Formula, Space group, Theory, Result
AuPt2B, R3m, DFT-r2SCAN, platinum 5d density of states at the Fermi energy per eV per platinum atom 0.22; gold 5d density of states at the Fermi energy per eV per gold atom 0.10; boron 2p density of states at the Fermi energy per eV per boron atom 0.24
RuV2C, R-3m, DFT-r2SCAN, L* value 83; CIE a* -2; CIE 1976 b* coordinate 1; C* 2
Li2Cs2GeCl6, C2/m, r²SCAN+rVV10, electron effective mass perpendicular to the ab plane 0.52 m_e; electron effective mass along b 0.56 m_e; electron effective mass along [100] 1.3 m_e
C12H17FN2O3, P-1, r²SCAN+rVV10, F-site Vzz 28.8 ×10²¹ V/m²; asymmetry parameter of the electric field gradient at F 0.15
TiHfSbP, P6_3mc, DFT-r2SCAN, total DOS at the Fermi energy calculated with SOC 0.26 per eV per atom
C18H12F4, P-1, r²SCAN+rVV10 shifted to the HSE06 gap, "absorption threshold for vertical transitions at α = 10 μm⁻¹ 2.25 eV; linear absorption coefficient (direct transitions, 589 nm) 0.00 per μm; ideal solar cell efficiency for a 0.5 μm thick absorber with direct absorption only 15.9 %"
GaZn2Sc, Cmcm, DFT-r2SCAN, average atomic basin volume of scandium from Bader analysis 12.4 Å³; average atomic basin volume of zinc from Bader analysis 17.8 Å³; average atomic basin volume of gallium from Bader analysis 19.8 Å³
BaCaZr8(PO4)12, P-1, DFT-r2SCAN, V/N 14.8 Å³ per atom